Simulation summary

| Crystal | Symmetry | Case | Functional | Remark | Result |
|---|---|---|---|---|---|
| PbSnSeTe | R3m | - | PET-OMat-S (machine-learned potential) | - | cell volume per atom 31.6 Å^3/atom |
| NiPtCo | #156 | Pd atom occupying a Ni lattice site (Pd_Ni), x_Pd = 25% | LDA | - | average DOS within approximately ±0.4 eV of the Fermi level 1.199 states/eV per atom; spin polarisation of the electronic states near the Fermi level -57.19 %; total magnetic moment per cell 10.47 μ_B; largest on-site spin moment 1.819 μ_B |
| Cd4Se2STe | Pmm2 | - | WC | - | directionally averaged hole effective mass (harmonic mean) 0.142 m₀ |
| CsAs₄F₁₃ | #82 | - | HSE06 | - | calculated largest energy gap near the Fermi level 6.875 eV; calculated gap between the highest occupied and lowest unoccupied levels 6.875 eV |
| HfTiN | Cmmm | - | PET-OMat-S (machine-learned potential) | - | G_Hill 110.3 GPa; polycrystalline Young's modulus (Hill) 277.9 GPa |
| FeRu(110) surface | #221 | film thickness 10.5 Å | PBEsol | - | net spin moment 1.54 μB/atom |
| Ag₁₀P₂S₈ICl₃ | #8 | - | PBE | - | electron band mass 0.22 m₀ |
| Ni₂MnCl₆ | #12 | - | vdW-DF-cx | doubtful | electron band mass 2.51 m₀ |
| ZrSiC₂(101̄0) surface | #186 | film thickness 8.5 Å | PBE | - | calculated band-gap energy 0.21 eV |
| In₂NAs | #160 | Cd atom occupying an In lattice site (Cd_In) (3-fold site), ε_biaxial = -2%, strain plane (0001) in the ordered-cell basis, Cd doping level 25% | PBE+D3(BJ) | - | average DOS within approximately ±0.4 eV of the Fermi level 0.263 states/eV per atom |
| Hf3ZrSe5S3 | - | sheet | rev-vdW-DF2 | - | E_vac − E_CBM 5.42 eV |
| NbMo5 | Cmmm | (010) surface, 13.3 Å film | LDA | - | WF 4.80 eV |